Calculated properties

Br-doped Cu(100) (one substitutional dopant, site 1.8 Å below the surface) / rev-vdW-DF2 (remark: metastable, as the impurity lies over 1 eV lower away from the site) / z(Br) − z(top atoms of clean surface): -1.60 Å / off-center displacement of Br: 0.15 Å / closest bromine–copper contact distance: 2.61 Å / partial charge on Br from Bader analysis: -0.38 e / maximum host-atom displacement Δr_max: 0.28 Å
amorphous SiOC (9 at.% C, no H, modeled as Si42C10O64), one H2O molecule, most favorable site in one cell, center to nearest glass atom 2.29 Å before insertion, shortest contact after insertion 1.96 Å for O–Si / rev-vdW-DF2 on r²SCAN+rVV10 geometries (remark: not checked against measurements; the glass is a bond-switching model; for the intact gas, which may also react with the glass) / binding energy of the dissolved species in the host (free gas as zero, negative if bound): -0.77 eV
wurtzite-type Al0.75Sc0.25N with indium substituted on 2.08% of the cation sites, unstressed, disorder represented by a single Al35Sc12InN48 quasirandom cell / HSE06 (remark: the same calculation in r2SCAN+rVV10 missed its lab check) / ordinary component of the high-frequency dielectric tensor, E ⊥ c: 4.64 / high-frequency dielectric constant parallel to the c axis: 4.84
niobium solute at the Σ5 (210)[001] coincidence-site-lattice symmetric tilt boundary in bcc molybdenum, solute on the Mo site 2.4 Å away from the interface plane, boundary area of 0.89 nm² per solute atom / r2SCAN (remark: this method missed its lab check) / segregation energy relative to a substitutional site in bulk Mo (negative = favorable segregation): 0.10 eV
amorphous HfO2 surface bearing 6.7 OH groups per nm², reaction SiMe2(tBu)(NMe2) → SiMe2(tBu)* + NMe2* (with further changes of bonds; SiMe2(tBu)(NMe2) = (tert-butyl)(dimethylamino)dimethylsilane), lateral cell area 1.19 nm², under 10 Pa of gas / transition-state theory on rev-vdW-DF2//r²SCAN+rVV10 (remark: this method missed its lab check on sticking probabilities; a lower path may exist; one patch of a glass that a learned potential made; other bonds change too; with estimated vibrations) / log10 of net reaction events per site per second at 150 °C, disregarding competing reactions: -18.3 / log10 of net reaction events per site per second at 250 °C, disregarding competing reactions: -15.6 / log10 of net reaction events per site per second at 350 °C, disregarding competing reactions: -13.8 / log10 of net reaction events per site per second at 450 °C, disregarding competing reactions: -12.4
amorphous In-Zn-O with In:Zn = 1:1, O atom (bonded to 4 In at 2.16 to 2.22 Å), quenched structure 1, no defects / r²SCAN with semicore states (remark: such values missed their lab check; a learned potential made the glass) / oxygen-17 quadrupolar coupling C_Q: -0.86 MHz
reaction Ru(hfac)* + O* → Ru* + CF3C(O)2CHC(CF3)O* on Ru(0001), hfac: hexafluoroacetylacetonate / optB88-vdW//rev-vdW-DF2 (remark: this method puts whole depositions too far uphill) / reaction energy with each species adsorbed separately: 1.06 eV
3C-carborundum (F-43m, cubic), W(Si) center, charge state +2, free-carrier scattering neglected, defect concentration 1 × 10²⁰ cm⁻³, T = 300 K, RTA / HSE06 (partly with r²SCAN force constants) + T-matrix and Boltzmann transport (remark: the same calculation in r2SCAN missed its lab check on dopants that give free carriers; the defect's scattering is probably a little low; from a small supercell, whose images affect the defect strongly) / frequency below which phonons contribute 50% of κ_L: 3.1 THz / phonon MFP at 50% thermal conductivity accumulation: 130 nm
gaseous Mn(MeCp), name: (methylcyclopentadienyl)manganese / ωB97M-V without VV10//ωB97X-D3(BJ) (remark: not checked against measurements) / mean static electronic polarisability: 16.4 Å³
an interstitial O2 molecule in amorphous In-Ga-Zn oxide (In:Ga:Zn = 5:1:6), at a site beside a void where it rests at charge 0 as a triplet O2 molecule, with O bonded to In at 2.64 Å, and O bonded to Zn at 2.29 Å, Zn at 2.38 Å, Fermi level at the conduction band minimum, against O2 gas / HSE06 (relaxed in HSE06) (remark: a learned potential made the glass; not checked against measurements, and a related check on crystals missed; without dispersion; one site in one model; includes a lasting rearrangement of the glass) / defect formation energy, q = -1: 0.64 eV / defect formation energy, q = -2: -0.16 eV
the aqueous reaction H2O + SiCl2(OH)2 → HCl + SiCl(OH)3, undissociated molecules at 1 mol/L in pure water, no explicit solvent / LC-ωPBE-D3(BJ)/SMD//B3LYP-D4 (remark: checked against only a few measurements) / G(products) − G(reactants) at 25 °C: -15.7 kJ/mol
amorphous TiO2 surface bearing 4.1 OH groups per nm², H2O adsorbed on a full inhibitor layer of acetic acid (bound by AcOH + OH* → C2H3O2* + H2O; 4.1 per nm²), lateral cell area 1.46 nm², under 10 Pa of gas / transition-state theory on ωB97M-V//r²SCAN+rVV10 (remark: r2SCAN+rVV10 missed its lab check on layers' densities and losses; includes a rearrangement of the surface; one patch of a glass that a learned potential made) / log10 of the equilibrium fractional coverage by the intact molecule at 250 °C, ignoring reactions: -7.9